{"formula": "CsSnP", "sg": "P4/nmm", "xc": "r2SCAN+D3(BJ)", "conduction-band effective mass [m₀]": 1.15}
{"formula": "B1 lithium chloride", "case": "+3% biaxial strain in the (110) plane, other dimensions held", "xc": "r²SCAN", "mean NN distance [Å]": 2.584, "shortest Cl–neighbor distance in the first coordination shell [Å]": 2.584, "d_max from Cl to its first coordination shell [Å]": 2.622}
{"formula": "wurtzite boron phosphide", "case": "at 16 GPa", "xc": "LDA", "polycrystalline shear modulus in the Voigt-Reuss-Hill approximation [GPa]": 184.9, "Young's modulus (Voigt–Reuss–Hill average) [GPa]": 438.7, "elastic stiffness constant C11 [GPa]": 512.5, "elastic stiffness constant C12 [GPa]": 111.9, "elastic stiffness constant C13 [GPa]": 65.78, "experimental value": "BP (F-43m) at ambient pressure: shear modulus 136 GPa, Young's modulus 324 GPa"}
{"formula": "cubic C4Nb3Zr", "sg": "Pm-3m, No. 221", "xc": "PBEsol", "ΔHf [eV/atom]": -0.70}
{"formula": "dolomite CaMgC2O6", "sg": "R-3", "xc": "HSE06@PBE", "calculated electronic band gap [eV]": 7.27}
{"formula": "tetragonal AlIrNiTa", "sg": "P4mm, No. 99", "xc": "SevenNet-0 (machine-learned potential)", "remark": "doubtful: it relaxed to a cell whose proportions differ from the given one's by over 8%", "elastic stiffness constant C44 [GPa]": 67.84, "ν (Hill average)": 0.378, "polycrystalline longitudinal elastic wave velocity vl [km s⁻¹]": 4.123, "shear sound speed (polycrystalline) [km s⁻¹]": 1.829, "Debye temperature derived from elastic moduli [K]": 254.4}
{"formula": "half-Heusler zirconium nickel tin", "sg": "F-43m, No. 216", "xc": "PBEsol", "polycrystalline shear modulus in the Voigt-Reuss-Hill approximation [GPa]": 79.51, "Young's modulus (Voigt–Reuss–Hill average) [GPa]": 199.3, "elastic stiffness constant C11 [GPa]": 257.6, "elastic stiffness constant C12 [GPa]": 72.98, "elastic stiffness constant C44 [GPa]": 71.95, "experimental value": "shear modulus 75.1 GPa (half-Heusler, isotropic polycrystal, printed as c44, RUS), Young's modulus 241.1 GPa (half-Heusler, polycrystal, hot-pressed, nanoindentation)"}
{"formula": "tetragonal BiCdK", "sg": "P4/nmm, No. 129", "xc": "PBEsol", "cell volume per atom [Å³ per atom]": 33.0}